DFT results

With r²SCAN, we obtain for a (11-20)-oriented MnSe surface (P63/mmc, hexagonal) (slab thickness = 5.6 Å) (remark: not the ground state) a work function of 4.78 eV. With r2SCAN+rVV10, we obtain for Hf2CrN3 (P-3m1, trigonal) an electronic DOS in a window of about ±0.4 eV centered on the Fermi energy of 0.276 states/eV per atom, a spin polarisation of the electronic states near the Fermi level of -21.56 % and a maximum local spin moment of 2.218 μ_B. Calculations on Zr8Al4CN3 (P-3m1, trigonal) with r²SCAN yield an electronic DOS in a window of about ±0.4 eV centered on the Fermi energy of 0.360 states/eV per atom. With PET-OMat-S (machine-learned potential), we obtain for TiTa5Ni2 (P-4m2, tetragonal) an enthalpy of formation of -0.10 eV atom⁻¹. Calculations on a neutral Ag vacancy (10-fold site) in Ag5Ge2O6 (P-31m) (39-atom cell) with SG4 yield an electronic DOS in a window of about ±0.4 eV centered on the Fermi energy of 0.126 states/eV per atom. With AM05, we obtain for a Pb_In center (site 2 of 3) in In3Al3P5As (P1, triclinic) (sublattice concentration 1/6) (remark: doubtful: it includes the strain energy of another functional's geometry) an energy of substitution of 1.44 eV. With r²SCAN, we obtain for a (001)-oriented PoSe3 surface (Im-3m, cubic) (slab thickness = 8.8 Å) an average distance from each atom to its closest neighbor of 2.752 Å, a vertical distance between the film's topmost and bottommost nuclei of 5.806 Å and a minimum distance between any two atoms of 2.645 Å. Calculations on Hf2CoSi2 (C2/m) with PET-OMat-S (machine-learned potential) yield an average volume per atom of 15.6 A^3/atom. With r²SCAN, we obtain for the (010) surface of Sn5Se4 (P21/c) (5.7 Å film) (remark: doubtful: it includes the strain energy of another functional's geometry) a γ_surf of 0.34 J m-2. Calculations on a N_S center in SrTlSCl (R3m, rhombohedral) (sublattice concentration 1/7) with PBEsol+SOC (remark: doubtful: differences from other cells or methods may come from unequal k-meshes, smearings or other settings) yield a maximum local spin moment of 0.493 μ_B. With r²SCAN, we obtain for MgSc2Mn (P4/mmm, tetragonal) an electronic DOS in a window of about ±0.2 eV centered on the Fermi energy of 0.965 states/eV per atom, a mean Fermi velocity ⟨vF⟩ of 2.571 10⁵ m/s, a spin polarisation of the electronic states near the Fermi level of -42.29 % and a maximum local spin moment of 2.795 μ_B. Calculations on a C_N center in ordered Ca2NCl0.5I0.5 (R-3m, rhombohedral) (sublattice concentration 1/8) with r2SCAN+D3(BJ) yield an energy of substitution of 4.08 eV.